A nearest-neighbor C_N–H_i pair in hexagonal BN (at the measured lattice, charge -1, spin 1/2, about C3v symmetry, nucleus: B with 2 N at 1.45 Å and 1 C at 1.51 Å, 2.16 Å from the atom with the most spin, mean of 3 alike) was studied in HSE06 (remark: this charge is never the stable one; in a test radical the isotropic part was over 25% off the all-electron value), where its principal ¹¹B hyperfine value (smallest in size) equals 0.44 MHz, its principal ¹¹B hyperfine value (middle in size) equals -0.66 MHz, its principal ¹¹B hyperfine value (largest in size) equals 15.2 MHz and its core-polarization part of the isotropic ¹¹B hyperfine coupling equals -6.85 MHz.